Simulation summary

Cu$_2$O$_2$Pb (space group C2/c) by r²SCAN → G-modulus 20 GPa, Young's modulus (Y) 53 GPa
Br$_6$IrNaRb$_2$ (space group Fm-3m), NSP calculation by r²SCAN → G-modulus 11 GPa, Young's modulus (Y) 29 GPa